Computed values

SbTaF8 in C2/m was studied in PBE+D3(BJ), where its ΔHf equals -2.64 eV per atom. Ti3Nb2Al11 in P4mm was studied in DFT (PBE), where its ΔHf equals -0.40 eV per atom. Within DFT-LDA, CoCu2Sn in P4/mmm (remark: doubtful: it includes the strain energy of another functional's geometry) is found to have a ΔHf of 0.08 eV per atom. TaZrCN in R3m was studied in PET-OMat-S (machine-learned potential), where its ΔHf equals -1.15 eV per atom. LiCu3Ru2S6 in C2/m was studied in DFT (PBE), where its ΔHf equals -0.29 eV per atom. Ca2Ta2O7 (calcium pyrotantalate) in Fd-3m was studied in revPBE (remark: doubtful: it includes the strain energy of another functional's geometry), where its ΔHf equals -2.99 eV per atom. Within DFT (PBEsol), Ca2ZrTiO6 in P4mm is found to have a ΔHf of -3.22 eV per atom. NbTiSi4 in Amm2 was studied in PET-OMat-S (machine-learned potential), where its ΔHf equals -0.50 eV per atom. Within DFT (PBEsol), Ag4NBr in P-43m is found to have a ΔHf of 0.54 eV per atom. RuRhAg2 in P4/mmm was studied in PET-OMat-S (machine-learned potential), where its ΔHf equals 0.66 eV per atom. Within PET-OMAD-S (machine-learned potential), Be12Zr in I4/mmm is found to have a ΔHf of -0.17 eV per atom. LiEuIr in Pnma was studied in PBE+U, where its ΔHf equals -0.09 eV per atom. Within MACE-MPA-0 (machine-learned potential), NbZr2O6 in P-3m1 is found to have a ΔHf of -3.12 eV per atom. SrHgPBr in Pmm2 was studied in DFT-LDA (remark: doubtful: it includes the strain energy of another functional's geometry), where its ΔHf equals -0.96 eV per atom. Within DFT (PBEsol), Y3Sc2Al3N8 in Cm is found to have a ΔHf of -1.55 eV per atom. Ni2Ge (dinickel germanide) in P63/mmc was studied in DFT-LDA (remark: doubtful: it includes the strain energy of another functional's geometry), where its ΔHf equals -0.27 eV per atom. In experiments on Ni2Ge (Pnma), the formation enthalpy is -110.1 kJ/mol. Within DFT (PBE), ordered W0.5Mo0.5O2 in P-3m1 (remark: doubtful: it includes the strain energy of another functional's geometry) is found to have a ΔHf of -1.94 eV per atom. Within PBE+D3, ordered In0.5Ga0.5Se in P63mc (remark: doubtful: it includes the strain energy of another functional's geometry) is found to have a ΔHf of -0.54 eV per atom. In3GaP3Bi in Pmm2 was studied in r2SCAN meta-GGA (remark: doubtful: it includes the strain energy of another functional's geometry), where its ΔHf equals -0.24 eV per atom. Within DFT (PBEsol), Zr2MoHfSi4 in Pm (remark: doubtful: it includes the strain energy of another functional's geometry) is found to have a ΔHf of -0.77 eV per atom. HfZrVSe6 in P3m1 was studied in DFT (PBE) (remark: doubtful: it includes the strain energy of another functional's geometry), where its ΔHf equals -0.79 eV per atom. Within DFT (PBEsol), InBSb2 in R3m is found to have a ΔHf of 0.44 eV per atom. Within r²SCAN+rVV10, Nb2O5 (niobium pentoxide) in I4/mmm (remark: doubtful: it includes the strain energy of another functional's geometry) is found to have a ΔHf of -2.77 eV per atom. When Nb2O5 (high-temperature form, P2/m) is measured, the formation enthalpy is -454 kcal/mol, or -2.812 eV/atom (298 K). pyrochlore Lu2Mn2O7 was studied in DFT (PBEsol) (remark: doubtful), where its ΔHf equals -2.66 eV per atom. Within DFT (PBEsol), ordered PtGe0.5Si0.5 in Pmma (remark: doubtful: it includes the strain energy of another functional's geometry) is found to have a ΔHf of -0.52 eV per atom. Cs4F2ICl in P4/mnc was studied in DFT-LDA (remark: doubtful: it includes the strain energy of another functional's geometry), where its ΔHf equals -2.32 eV per atom. Within r2SCAN meta-GGA, CSi3 in Cm (remark: doubtful: it includes the strain energy of another functional's geometry) is found to have a ΔHf of 0.47 eV per atom. Within DFT (PBEsol), Cs2CuInCl6 in P-3m1 is found to have a ΔHf of -1.42 eV per atom. Within PBE+D3(BJ), InGaSSe in R3m is found to have a ΔHf of -0.54 eV per atom. Ho6Co2Sn in Immm was studied in DFT (PBE), where its ΔHf equals -0.35 eV per atom. Cu2ScGaO4 in Imm2 was studied in r2SCAN meta-GGA, where its ΔHf equals -2.04 eV per atom. Sc3Y2N5 in I4/mmm was studied in PET-OMAD-S (machine-learned potential), where its ΔHf equals -1.94 eV per atom.